* a-InGaZnO (In:Ga:Zn = 1:3:6), defect-free, quenched sample 6: r²SCAN ΔSCF (remark: such values missed their lab check; a learned potential made the glass) shift in the average binding-energy separation (O 1s minus In 3d) with respect to crystalline In$_{2}$O$_{3}$ 0.14 eV, Δ(ΔBE) vs. crystalline β-Ga$_{2}$O$_{3}$ (mean O 1s BE minus mean Ga 2p BE) -0.17 eV, shift in the average binding-energy separation (O 1s minus Zn 2p) with respect to crystalline ZnO -0.26 eV